DFT results

In-Ga-Zn oxide (amorphous, 1:1:2 metal atomic ratio), Zn atom (bonded to 4 O at 1.92 to 2.10 Å), quenched sample no. 5, free of defects by r2SCAN with semicore states (remark: such values missed their lab check; a learned potential made the glass) -> electric quadrupole interaction constant C_Q(⁶⁷Zn) 24.5 MHz
InGaZnO4 in a low-density amorphous state at 5.53 g/cm³, Zn atom (bonded to 4 O; 3.39 Å from the defect) at interstitial H (charge -1; as H on metal; nearest metals Ga at 1.5 Å, Ga at 2.5 Å, Ga at 2.6 Å, Zn at 3.2 Å and Ga at 3.4 Å) by r²SCAN (remark: such values missed their lab check; a learned potential made the glass; usually not the lowest form at this charge; includes a lasting rearrangement of the glass; the sign means little, as η is near 1) -> electric quadrupole interaction constant C_Q(⁶⁷Zn) 19.4 MHz, ηQ 0.91
In-Ga-Zn oxide (amorphous, 3:1:2 metal atomic ratio), Zn atom (bonded to 4 O; 3.24 Å from the defect) at interstitial H (charge -1; as H on metal; nearest metals Ga at 1.6 Å, Zn at 2.1 Å, In at 3.1 Å, Zn at 3.2 Å and In at 3.3 Å) by LAK on r2SCAN geometries (remark: such values missed their lab check; a learned potential made the glass; usually not the lowest form at this charge; includes a lasting rearrangement of the glass) -> electric quadrupole interaction constant C_Q(⁶⁷Zn) 25.6 MHz
In-Ga-Zn oxide (amorphous, 5:1:6 metal atomic ratio), Zn atom (bonded to 4 O; 2.37 Å from the defect) at an O vacancy holding one H (charge +1; as H on metal; the missing O was bonded to 1 In and 3 Zn; nearest metals Zn at 1.8 Å, In at 2.1 Å, Zn at 2.4 Å, Zn at 2.4 Å and In at 3.6 Å) by HSE06 on r2SCAN geometries (remark: such values missed their lab check; a learned potential made the glass) -> electric quadrupole interaction constant C_Q(⁶⁷Zn) 27.0 MHz